* reaction dmpd* + O* → CH3C(CH)CHC(CH2)CH3* + OH* on Ru(0001), dmpd: 2,4-dimethylpentadienyl: rev-vdW-DF2 C-H distance in the transition state (breaking bond) 1.49 Å, H-O distance in the transition state (forming bond) 1.28 Å, magnitude of the transition state's imaginary frequency (rigid slab) 1568 cm-1, net Bader charge on the adsorbate in the transition state -1.35 e, zero-point correction to the forward barrier -0.15 eV